Calculated properties

We ran r²SCAN on a native O interstitial in Cs₅GdO₄ (space group P2₁/m) and found that its O–host binding energy for a single guest atom is 0.85 eV, its relaxation volume Ω_rel of an interstitial oxygen atom is 10.5 Å^3 and its change in total magnetization of the cell upon insertion of one O atom is 0.00 μ_B.

We ran r²SCAN on an interstitial O atom in E-phase TiNiSi and found that its O–host binding energy for a single guest atom is 1.92 eV, its relaxation volume Ω_rel of an interstitial oxygen atom is 8.5 Å^3 and its change in total magnetization of the cell upon insertion of one O atom is 0.00 μ_B.

We ran r²SCAN on an interstitial O atom in ThNb₆Sn₆ (space group P6/mmm) and found that its O–host binding energy for a single guest atom is 2.46 eV, its relaxation volume Ω_rel of an interstitial oxygen atom is 10.3 Å^3 and its change in total magnetization of the cell upon insertion of one O atom is 0.00 μ_B.

When a native O interstitial in LuCu₂InO₄ (space group P3̄m1) is calculated with GGA-PBEsol, the O–host binding energy for a single guest atom is 0.76 eV, the relaxation volume Ω_rel of an interstitial oxygen atom is -0.9 Å^3, the change in total magnetization of the cell upon insertion of one O atom is 2 μ_B and the magnitude of the relaxation volume of a single O interstitial is 0.9 Å^3.

We ran r²SCAN on a native O interstitial in K₆Zn₂O₅ (space group C2/m) and found that its O–host binding energy for a single guest atom is 0.36 eV, its relaxation volume Ω_rel of an interstitial oxygen atom is 7.2 Å^3 and its change in total magnetization of the cell upon insertion of one O atom is 0.00 μ_B.

When a native O interstitial in Cs₁₀Cd₂O₇ (space group P1̄) is calculated with r²SCAN, the O–host binding energy for a single guest atom is 1.14 eV, the relaxation volume Ω_rel of an interstitial oxygen atom is 11.2 Å^3 and the change in total magnetization of the cell upon insertion of one O atom is 0.00 μ_B.

When a native O interstitial in orthorhombic La₂CuO₄ is calculated with r²SCAN, the O–host binding energy for a single guest atom is -0.22 eV, the relaxation volume Ω_rel of an interstitial oxygen atom is 4.5 Å^3 and the change in total magnetization of the cell upon insertion of one O atom is 0.00 μ_B.

We ran GGA-PBEsol on interstitial O in Ba3SiO5 (space group I4/mcm) and found that its O–host binding energy for a single guest atom is 0.33 eV, its relaxation volume Ω_rel of an interstitial oxygen atom is 13.1 Å^3 and its change in total magnetization of the cell upon insertion of one O atom is 0.00 μ_B.